First-principles data

Within r²SCAN+rVV10, a C atom (in C4H11O2Si; bonded to 2 H and 2 C) of the adsorbed product of the step O-Si(nPr)(OMe)2* + H2O → O-Si(nPr)(OH)(OMe)* + MeOH (earlier: Si(nPr)(OMe)3 binds at O-H and loses OMe as MeOH) on α-cristobalite SiO2(101) with 4.9 Q³ silanols/nm² (0.61 nm⁻² coverage) (remark: the product may have lower forms) is found to have a carbon–hydrogen bond length of 1.09 Å, a minimum bond distance r_min(C–C) of 1.52 Å, a d_max(C–C) of 1.54 Å and a height along the surface normal, measured from the adsorbate-free slab's topmost heavy atom of 1.8 Å.